Within r2SCAN+rVV10, antipolar orthorhombic (Pbca) HfO2 with Sc on 3.12% of the cation sites and Nb on 3.12% of the cation sites (stress-free, one quasi-random Hf30ScNbO64 cell) is found to have an average volume per cation of 32.78 Å3.
La-doped wurtzite AlN with La on 16.7% of cation sites ((0001) film at +3% biaxial strain, one quasi-random Al40La8N48 cell, uniform polarization reversal through the layered hexagonal structure) was studied in r2SCAN+rVV10, where its VTS per cation equals 23.10 Å3, its c/a ratio in the transition-state geometry equals 1.428 and its calculated energy band gap (at the transition state) equals 2.5 eV.
polar orthorhombic (Pca21) HfO2 ((011) film at +2% biaxial strain) was studied in r2SCAN+rVV10, where its average volume per cation equals 33.91 Å3, its average polar anion displacement relative to the fluorite structure equals 0.267 angstrom and its average in-plane stress (positive = tensile, negative = compressive) equals 7.2 GPa.
Within r2SCAN+rVV10, wurtzite GaN with Sc on 16.7% of the cation sites ((0001) film at +3% biaxial strain, one quasi-random Ga40Sc8N48 cell) is found to have an average volume per cation of 24.41 Å3, a c/a axial ratio of 1.524, a mean wurtzite internal parameter u of 0.3909 and an average in-plane stress (positive = tensile, negative = compressive) of 10.0 GPa.
Pca2₁ Hf0.5Zr0.5O2 with 6.25% Sc on cation sites, compensated by vacancies on 1.56% of O sites ((111) film at +3% biaxial strain, one quasi-random Hf15Zr15Sc2O63 cell, uniform polarization reversal with oxygen crossing the cation planes, through Pbcm) was studied in r2SCAN+rVV10, where its VTS per cation equals 34.15 Å3 and its calculated energy band gap (at the transition state) equals 3.9 eV.
cubic rocksalt (B1) AlN with 20.8% boron substitution on the cation sublattice (stress-free, one quasi-random Al38B10N48 cell) was studied in r2SCAN+rVV10, where its average volume per cation equals 16.62 Å3.
Pca2₁ ZrO2 with 6.25% Al on cation sites, compensated by vacancies on 1.56% of O sites (stress-free, one quasi-random Zr30Al2O63 cell) was studied in r2SCAN+rVV10, where its average volume per cation equals 33.60 Å3 and its average polar anion displacement relative to the fluorite structure equals 0.223 angstrom.
Within r2SCAN+rVV10, polar orthorhombic (Pca21) ZrO2 ((111) film at -1% biaxial strain, uniform polarization reversal with oxygen crossing the cation planes, through Pbcm) is found to have a VTS per cation of 32.90 Å3 and a calculated energy band gap (at the transition state) of 4.5 eV.
Within r2SCAN+rVV10, polar Pca21 HfO2 containing 6.25 Al atoms per 100 cation sites and 1.56 compensating vacancies per 100 O sites (dopants successively filling adjacent cation sheets normal to [001]) (stress-free, Hf30Al2O63 cell, uniform polarization reversal with oxygen crossing the cation planes, through Pbcm) is found to have a VTS per cation of 32.11 Å3 and a calculated energy band gap (at the transition state) of 4.5 eV.
Within r2SCAN+rVV10, Al0.75Sc0.25N in the flat-layer P6_3/mmc-type hexagonal structure (planarity imposed), cation sites 6.25% occupied by Hf and 2.08% vacant for charge neutrality (stress-free, one quasi-random Al32Sc12Hf3N48 cell) is found to have an average volume per cation of 21.82 Å3 and a c/a axial ratio of 1.256.
Within r2SCAN+rVV10, polar orthorhombic (Pca21) ZrO2 with La on 3.12% of the cation sites and Ta on 3.12% of the cation sites (stress-free, one quasi-random Zr30LaTaO64 cell, uniform polarization reversal with the polar and spacer layers swapping roles) (remark: the band's highest image may be no saddle; another path to the same state is lower) is found to have a VTS per cation of 37.08 Å3 and a calculated energy band gap (at the transition state) of 4.7 eV.
wurtzite AlN with Gd on 8.33% of the cation sites (stress-free, one quasi-random Al44Gd4N48 cell) was studied in r2SCAN+rVV10, where its average volume per cation equals 21.89 Å3, its c/a axial ratio equals 1.589 and its mean wurtzite internal parameter u equals 0.3839.
Within r2SCAN+rVV10, antipolar orthorhombic (Pbca) ZrO2 doped with 3.12 cat.% Sr, charge-compensated by oxygen vacancies on 1.56% of the O sites (clamped to the polar phase's (111) plane at +3% biaxial strain, in its own lowest orientation, one quasi-random Zr31SrO63 cell) is found to have an average volume per cation of 35.26 Å3 and an average in-plane stress (positive = tensile, negative = compressive) of 9.6 GPa.
Y–Ga co-doped polar o-phase ZrO2 (Pca2_1) with Y on 3.12% and Ga on 3.12% of cation sites, compensated by vacancies on 1.56% of O sites (stress-free, one quasi-random Zr30YGaO63 cell) was studied in r2SCAN+rVV10, where its average volume per cation equals 33.97 Å3 and its average polar anion displacement relative to the fluorite structure equals 0.259 angstrom.
Pca2₁ HfO2 with 3.12% Ca on cation sites, compensated by vacancies on 1.56% of O sites ((111) film at +3% biaxial strain, one quasi-random Hf31CaO63 cell, uniform polarization reversal with oxygen crossing the cation planes, through Pbcm) was studied in r2SCAN+rVV10, where its VTS per cation equals 33.89 Å3 and its calculated energy band gap (at the transition state) equals 4.0 eV.
Within r2SCAN+rVV10, Ga-doped wurtzite AlN with Ga on 8.33% of cation sites (stress-free, one quasi-random Al44Ga4N48 cell, lowest unconstrained path found for polarization reversal in 48 formula units) is found to have a VTS per cation of 21.33 Å3, a c/a ratio in the transition-state geometry of 1.623 and a calculated energy band gap (at the transition state) of 4.1 eV.
Pbcn-phase Hf0.5Zr0.5O2 (clamped to the polar phase's (111) plane at +3% biaxial strain, in its own lowest orientation, one quasi-random Hf16Zr16O64 cell) was studied in r2SCAN+rVV10, where its average volume per cation equals 36.55 Å3 and its average in-plane stress (positive = tensile, negative = compressive) equals 3.2 GPa.
Within r2SCAN+rVV10, cubic rocksalt (B1) Ga0.75Sc0.25N with 8.33% indium substitution on the cation sublattice (stress-free, one quasi-random Ga32Sc12In4N48 cell) is found to have an average volume per cation of 20.29 Å3.
Ca-Zr co-doped wurtzite GaN with 12.5% Ca and 12.5% Zr on the cation sites (stress-free, one quasi-random Ga36Ca6Zr6N48 cell, lowest unconstrained path found for polarization reversal in 48 formula units) was studied in r2SCAN+rVV10, where its VTS per cation equals 25.39 Å3, its c/a ratio in the transition-state geometry equals 1.600 and its calculated energy band gap (at the transition state) equals 1.6 eV.
ZrO2:Ce (Pca2₁, Ce on 6.25% of cation sites) (stress-free, one quasi-random Zr30Ce2O64 cell) was studied in r2SCAN+rVV10, where its average volume per cation equals 34.37 Å3 and its average polar anion displacement relative to the fluorite structure equals 0.279 angstrom.
Within r2SCAN+rVV10, polar Pca2₁ HfO2 with cation-site fractions of 3.12% Al and 3.12% Ta (stress-free, one quasi-random Hf30AlTaO64 cell) is found to have an average volume per cation of 32.90 Å3 and an average polar anion displacement relative to the fluorite structure of 0.273 angstrom.
Pca2₁ ZrO2 with 3.12% Cd on cation sites, compensated by vacancies on 1.56% of O sites (stress-free, one quasi-random Zr31CdO63 cell, lowest unconstrained path found for polarization reversal in 32 formula units) was studied in r2SCAN+rVV10, where its VTS per cation equals 33.98 Å3 and its calculated energy band gap (at the transition state) equals 4.0 eV.
Pca2₁ HfO2 with 6.25% Bi on cation sites, compensated by vacancies on 1.56% of O sites (stress-free, one quasi-random Hf30Bi2O63 cell, uniform polarization reversal through the tetragonal structure) was studied in r2SCAN+rVV10 (remark: the tetragonal structure is distorted), where its VTS per cation equals 33.75 Å3 and its calculated energy band gap (at the transition state) equals 3.0 eV.
wurtzite AlN with Er on 8.33% of the cation sites (stress-free, one quasi-random Al44Er4N48 cell, uniform polarization reversal through the layered hexagonal structure) was studied in r2SCAN+rVV10 (remark: 4f levels left out), where its VTS per cation equals 20.60 Å3, its c/a ratio in the transition-state geometry equals 1.284 and its calculated energy band gap (at the transition state) equals 3.4 eV.
wurtzite Al0.75Sc0.25N with Y on 8.33% of the cation sites ((0001) film at +2% biaxial strain, one quasi-random Al32Sc12Y4N48 cell, lowest unconstrained path found for polarization reversal in 48 formula units) was studied in r2SCAN+rVV10, where its VTS per cation equals 23.81 Å3, its c/a ratio in the transition-state geometry equals 1.463 and its calculated energy band gap (at the transition state) equals 2.9 eV.
Ga-doped wurtzite Al0.67Sc0.33N with Ga on 8.33% of cation sites ((0001) film at -1% biaxial strain, one quasi-random Al28Sc16Ga4N48 cell, lowest unconstrained path found for polarization reversal in 48 formula units) was studied in r2SCAN+rVV10, where its VTS per cation equals 23.35 Å3, its c/a ratio in the transition-state geometry equals 1.595 and its calculated energy band gap (at the transition state) equals 3.4 eV.